Computed values

ordered PbZr0.5Ti0.5O3 (R3m), Be on the Pb site (Be_Pb), Wyckoff 3a site, 9-fold coordinated by O, mean neighbour distance 2.77 Å / HSE06 hybrid DFT (remark: this charge state isn't settled) / nearest-neighbour Be–O distance, charge state +3 1.62 Å / Be displacement from the ideal lattice site, charge state +3 1.07 Å / nearest-neighbour Be–O distance, charge state 0 1.55 Å / Be displacement from the ideal lattice site, charge state 0 1.46 Å / nearest-neighbour Be–O distance, charge state -1 1.55 Å / Be displacement from the ideal lattice site, charge state -1 1.45 Å
rhombohedral yttrium oxyfluoride (R-3m), Be on the Y site (Be_Y) / DD-RSH-CAM / nearest-neighbour Be–O distance, charge state +3 1.57 Å / Be displacement from the ideal lattice site, charge state +3 1.11 Å / nearest-neighbour Be–O distance, charge state +2 1.54 Å / Be displacement from the ideal lattice site, charge state +2 1.13 Å / nearest-neighbour Be–O distance, charge state +1 1.57 Å / Be displacement from the ideal lattice site, charge state +1 0.85 Å
WO3 (P21/c), Be on W's site / HSE06 hybrid DFT (remark: this charge state isn't settled) / nearest-neighbour Be–O distance, charge state -4 1.55 Å / Be displacement from the ideal lattice site, charge state -4 0.85 Å